compound; case; functional; remark; result
bilayer of α-In2Se3-type Al2Se3 (fourfold side up) on α-In2Se3-type Al2Se3 (fourfold side down) with its upper layer shifted 5/12 of the cell's long diagonal from AbBcA AbCcA stacking; sites lettered from the bottom, anions in capitals, AbBcA BcAaB is at 1/3; r2SCAN+rVV10; not checked against measurements; "stacking energy relative to AbBcA BcAaB 9.03 meV per unit cell; spacing of the atomic planes bounding the van der Waals gap 3.401 Å"
bilayer of α-In2Se3-type Ga2Te3 (fourfold side up) on α-In2Se3-type Ga2Te3 (fourfold side down) in AbBcA CaBbC stacking; stacking sequence read from the bottom up, capital letters denote anions; r2SCAN+rVV10; "not checked against measurements; a layer's own planes slip at some shifts, so it may keep its form only by symmetry"; "stacking energy relative to AbBcA BcAaB 19.22 meV per unit cell; spacing of the atomic planes bounding the van der Waals gap 3.442 Å; rigid-layer shear mode frequency 9.9 1/cm; LB mode frequency (rigid-layer approximation) 18.8 1/cm"
bilayer of α-In2Se3-type Al2Te3 (fourfold side up) on α-In2Se3-type Al2Te3 (fourfold side down) in AbBcA CaBbC stacking; stacking sequence read from the bottom up, capital letters denote anions; rev-vdW-DF2; "not checked against measurements; sensitive to the choice of valence shells"; "stacking energy relative to AbBcA BcAaB 17.77 meV per unit cell; spacing of the atomic planes bounding the van der Waals gap 3.440 Å"